Computed values

Crystal & Space group & measured & Theory & Average electron effective mass [m_0] \\
\hline
Tb3YS6 & R-3 & - & r2SCAN+rVV10 & 1.60 \\
Na2ICl & R-3m & - & r2SCAN+rVV10 & 0.38 \\
bismuth(III) telluride & C2/m & Bi2Te3 (tetradymite, R-3m): electron mass 0.58 m_e (density-of-states) & r2SCAN+rVV10 & 0.17 \\
cesium tungstate & C2/m & - & DFT-r2SCAN & 0.52 \\
Zn$_3$AsI$_3$ & Pm & - & r2SCAN+rVV10 & 0.18 \\
KHTeOF$_4$ & P2$_1$ & - & DFT-r2SCAN & 1.20 \\
Cs$_2$Rb$_3$AgCl$_6$ & C2/m & - & r2SCAN+rVV10 & 0.48 \\
NiCoCrO4 & P4122 & - & r2SCAN+U & 5.40 \\
C8H8CdN4S2 & C2/c & - & r2SCAN+rVV10 & 1.50 \\
K$_4$Nd$_3$TbSe$_8$ & R-3m & - & r2SCAN+rVV10 & 0.61 \\
CaNb(BO3)2 & R-3 & - & DFT-r2SCAN & 11.00 \\
C$_{22}$H$_{38}$N$_2$O$_6$S$_2$ & P-1 & - & r2SCAN+rVV10 & 12.00 \\
HgGaSeCl & P3m1 & - & r2SCAN+rVV10 & 0.21 \\
RuLi4SbO6 & C2 & - & DFT-r2SCAN & 33.00 \\
Na2BaAs4 & C2/c & - & r2SCAN+rVV10 & 0.46 \\
NaAcTe$_2$O$_8$ & I-4 & - & DFT-r2SCAN & 0.49 \\
K$_3$LuSi$_3$O$_9$ & Pmn2$_1$ & - & DFT-r2SCAN & 0.62 \\
Cs$_4$(HSeO$_4$)$_2$(H$_3$AsO$_4$)(SeO$_4$) & P2$_1$ & - & DFT-r2SCAN & 0.61 \\
SiCCl$_3$F$_3$ & C2/m & - & r2SCAN+rVV10 & 2.40 \\
β-zirconium oxyphosphate & - & - & DFT-r2SCAN & 2.00 \\
CsGeAt$_3$ & R3m & - & r2SCAN+rVV10 & 0.22 \\
K$_2$CaUS$_4$ & P2/m & - & r2SCAN+rVV10 & 3.10 \\
C$_{15}$H$_9$Cl$_2$NO$_3$ & P-1 & - & r2SCAN+rVV10 & 2.70 \\
Sr$_3$NiPtO$_6$ & R-3c & - & r2SCAN+U & 8.50 \\